DFT results

| Compound | Space group | Method | Remark | net magnetization [μ_B/atom] |
|---|---|---|---|---|
| monoclinic Rb1 S3 Si1 Tl1 | #12 | HSE06 | - | 0.00 |
| LiZnCl3 | Cmc21 | HSE06+D3 | - | 0.00 |
| orthorhombic Cs2 Hf1 O3 | #63 | r²SCAN+rVV10 | - | 0.00 |
| cubic Ga1 N1 Ti3 | #221 | r²SCAN | - | 0.00 |
| orthorhombic Hf1 Mo7 Nb8 O32 | #42 | r²SCAN+U | - | 0.07 |
| monoclinic B1 Se3 Tl3 | #11 | r²SCAN | - | 0.00 |
| tetragonal K1 P1 Ru1 | #129 | r²SCAN | - | 0.00 |
| orthorhombic Ag4 In4 La3 | #71 | r²SCAN | - | 0.00 |
| orthorhombic Al1 Cu2 Mg28 O32 Sb1 | #65 | r²SCANh | - | 0.00 |
| rhombohedral Hf1 N2 U1 | #166 | r²SCAN | the magnetic order is undecided | 0.53 |
| rhombohedral Rh3 Te8 | #148 | r²SCAN | - | 0.00 |
| tetragonal C1 La1 Mo2 Si2 | #123 | r²SCAN | - | 0.00 |